gas-phase conversion of AlCl2F to AlCl3 via protonolysis by HCl with release of HF | CCSD(T)//ωB97X-D3(BJ) (remark: the same calculation in ωB97M-V missed its lab check on activation energies; the saddle lies below the separated products) | enthalpy of the singlet transition state relative to the separated reactants at 298 K -9.7 kJ mol⁻¹
SiH(N(CH3)2)3(g) + SiH2Cl2(g) → SiCl(N(CH3)2)3(g) + SiH3Cl(g) | PW6B95-D3(BJ)//ωB97X-D3(BJ) (remark: not checked against measurements; part of the path wasn't followed, so the barrier may be higher) | enthalpy of the singlet transition state relative to the separated reactants at 298 K 106.5 kJ mol⁻¹
MoCl4 + Si2Cl6 → Mo(SiCl3)Cl3 + SiCl4 (silylation, gas phase) | r2SCAN-D4//ωB97X-D3(BJ) (remark: not checked against measurements) | Δ‡H at 298 K (triplet PES, referenced to separated reactants) 170.6 kJ mol⁻¹
gas-phase ligand exchange ScCl3 + Si(CH3)3(N(CH3)2) → Sc(N(CH3)2)Cl2 + SiCl(CH3)3 | PW6B95-D3(BJ)//ωB97X-D3(BJ) (remark: not checked against measurements; the saddle lies below the separated products) | enthalpy of the singlet transition state relative to the separated reactants at 298 K 0.7 kJ mol⁻¹
gas-phase conversion of AlH(CH3)2 to Al(CH3)2(PH2) via protonolysis by PH3 with release of H2 | CCSD(T)//ωB97X-D3(BJ) (remark: the same calculation in ωB97M-V missed its lab check on activation energies) | enthalpy of the singlet transition state relative to the separated reactants at 298 K 67.5 kJ mol⁻¹
gas-phase protolysis MoH(CH3O)Cp2 + CH3OH → Mo(CH3O)2Cp2 + H2 | ωB97M-V//ωB97X-D3(BJ) (remark: this method missed its lab check on activation energies) | enthalpy of the singlet transition state relative to the separated reactants at 298 K 197.1 kJ mol⁻¹
gas-phase reaction of the iridium amidinate complex Ir(Me-amd)(CO)2 with OH to form Ir(CH3NC(CH2)NCH3)(CO)2 and H2O, Me-amd: N,N'-dimethylacetamidinate | PW6B95-D3(BJ)//ωB97X-D3(BJ) (remark: the same calculation in ωB97M-V missed its lab check on activation energies) | ΔH‡ (298 K, doublet path, vs. separated reactants) -20.3 kJ mol⁻¹
the gas-phase abstraction Rh(EtCp)(chd) + CH3 → Rh(cyclo[C(CHCH3)CHCHCHCH])(chd) + CH4, chd: 1,3-cyclohexadiene | ωB97M-V//ωB97X-D3(BJ) (remark: this method missed its lab check on activation energies) | ΔH‡ (298 K, doublet path, vs. separated reactants) 37.1 kJ mol⁻¹
gas-phase reaction of Rh(CH2CHCH2)(CO)2 with CH4 giving the oxidative-addition product RhH(CH2CHCH2)(CH3)(CO)2 | CCSD(T)//ωB97X-D3(BJ) (remark: the same calculation in ωB97M-V missed its lab check on activation energies; its basis overbinds saddles with such heavy atoms, so the barrier is probably too low) | enthalpy of the singlet transition state relative to the separated reactants at 298 K 150.2 kJ mol⁻¹
the gas-phase protolysis Al(CH3)(NH2)2 + NH3 → Al(NH2)3 + CH4 | PBE0-D3(BJ)//ωB97X-D3(BJ) (remark: the same calculation in ωB97M-V missed its lab check on activation energies) | enthalpy of the singlet transition state relative to the separated reactants at 298 K 35.5 kJ mol⁻¹
protonolysis channel of the gas-phase SnCl4 + CH3C(O)OH reaction leading to Sn(CH3C(O)O)Cl3 + HCl | PBE0-D3(BJ)//ωB97X-D3(BJ) (remark: the same calculation in ωB97M-V missed its lab check on activation energies) | enthalpy of the singlet transition state relative to the separated reactants at 298 K 38.9 kJ mol⁻¹
gas-phase conversion of SiH2(OCH3)2 to SiH3OCH3 via protonolysis by H2 with release of CH3OH | ωB97M-V//ωB97X-D3(BJ) (remark: this method missed its lab check on activation energies) | enthalpy of the singlet transition state relative to the separated reactants at 298 K 212.6 kJ mol⁻¹